Computed values

Calculations on TiO2 in P42/mnm (rutile-type structure, in shear on (010) along [001], other stresses relaxed) with RPBE yield a shear force per unit deformed area at 1.4% shear strain of 1.56 GPa. With GGA-PBEsol, we obtain for a 4-atom Co cluster on α-cristobalite SiO2(101) with 4.9 NH2 per nm² (unreacted with the surface) (remark: the same calculation in r2SCAN+rVV10 missed its lab check; may include a change of the surface itself; rests on an intact structure that is metastable against reacting with the surface; the surface is metastable, as it has a lower form; the flat form isn't level) an energy change on going from the flat-lying to the heaped or upright form of 0.04 eV. With LAK on r²SCAN geometries, we obtain for Zn₂SnO₄ (P₄₁₂₂) with W at 1.5×10²¹ cm⁻³ on 6.25% of Zn sites (periodic neutral impurity centers of point group 2, first coordination shell of 6 O, pristine r2SCAN lattice vectors, non-SOC calculation) (remark: the same calculation in HSE06 missed its lab check) a ΔE_BM (pristine host, rigid-band model, equal electron density) of 1.357 eV, a rigid-band electron optical effective mass of the undoped host at equal carrier density of 0.466 m_0 and an unscreened ħω_p (undoped host, rigid bands, same electron concentration) of 2.14 eV. With HSE06 ΔSCF on r²SCAN+rVV10 geometries, we obtain for a surface Zn atom (bonded to 4 O; 1.3 Å below the adsorbate-free surface's top heavy atom) beside intact adsorbed SiH4 on hydroxylated wz-ZnO(0001) (5.6 μ-OH nm⁻²) (0.92 nm⁻² coverage) (remark: its lab check passed, but had no case like this; the slab has an unscreened polarization field; the slab's own field lowers the top's lines by roughly 0.2 eV against the substrate's; its calibration, in a metal, may not carry over; at best metastable, as a reacted form is lower; a bond of the surface opens) a Zn 2p3/2 core-level binding energy (CLBE, from the surface's pre-adsorption vacuum level, aligned to one measured peak) of 1024.52 eV. With HSE, we obtain for the phosphorus–hydrogen complex (P_Si–Hᵢ) in 3C-CSi in F4̄3m (3C polytype, charge +1, spin 1/2, about C3v symmetry, nucleus: C with 4 Si at 1.87 to 1.90 Å, 3.56 Å from the atom with the most spin, mean of 3 alike) (remark: this charge is never the stable one) an isotropic ¹³C hyperfine coupling constant of 7.32 MHz, a b(¹³C) (where A∥ = a + 2b) of 0.22 MHz, a net spin within the atom's Voronoi cell of 0.001 electrons and a site-projected net spin of s character (PAW sphere) of 0.001 electrons. Calculations on gaseous CrCp(CO)2(NO) (name: dicarbonyl(cyclopentadienyl)(nitrosyl)chromium) with ωB97M-V//ωB97X-D3(BJ) (remark: not checked against measurements; spin-contaminated) yield an E(neutral) − E(anion) at the anion's equilibrium geometry of 1.61 eV. With r²SCAN, we obtain for B segregated to the coincidence interface between Ru(0001) and TiN(001) (1 solute per 1.01 nm², 16:11 surface unit cell match, twist angle 4.3°, TiN strain 3.1% and -0.2%) (remark: this method missed its lab check; an idealized interface, with no sites tried inside the TiN) a free-surface minus interface segregation energy per solute atom (Rice-Wang, negative = embrittling), with the solute on the TiN fracture surface of 2.11 eV and a ΔW_sep (solute on the TiN fracture surface) of 0.33 J/m2. With optB88-vdW//rev-vdW-DF2, we obtain for the elementary step SiH₂Cl₂* → SiH₂Cl* + Cl* on the Ni/Si-terminated NiSi(111) surface precovered by 1.9 Me-amd nm⁻² (1.54 nm² cell, Me-amd: N,N'-dimethylacetamidinate) (remark: the same calculation in rev-vdW-DF2 missed its lab check on clean surfaces' barriers; the search may have missed a lower arrangement of the layer; getting through the layer probably has a higher barrier; an earlier saddle may be higher; the clean surface's cell may differ in width; the clean surface's value is doubtful; it binds differently on the clean surface; the top lies below the separated reactants or products) a transition-state energy relative to that on the clean surface, both referenced to the gas phase of -0.66 eV.